Simulation summary

Within r²SCAN+rVV10, Al<sub>2</sub>MgSe<sub>4</sub> (R-3m, #166) (remark: the crystal is unstable) is found to have an energy cost of selenium loss to the elemental solid of 1.65 eV per Se atom.

cubic cadmium(II) selenide (F-43m, #216) was studied in r²SCAN+rVV10, where its energy cost of selenium loss to the elemental solid equals 1.45 eV per Se atom.